compound & system & theory & remark & initial-state O 1s binding-energy shift (relative to its element's mean in the defect-free film) [eV] & initial-state O 1s binding-energy shift (relative to the same atom without the defect) [eV] \\
\hline
non-crystalline InGaZnO$_4$ formed by cooling at 3 kelvin per picosecond & O atom (bonded to 2 In and 1 Ga; 2.80 Å from the defect) at an O vacancy (charge +2; the missing O was bonded to 1 In, 1 Ga and 1 Zn; nearest metals Zn at 2.2 Å, Ga at 2.5 Å, In at 2.7 Å, Ga at 3.2 Å and In at 3.4 Å) & r2SCAN meta-GGA & not checked against measurements; a learned potential made the glass; without the cell's charged background, about 0.2 eV higher per unit of positive charge; with the core hole its sign may differ & 0.11 & 0.07 \\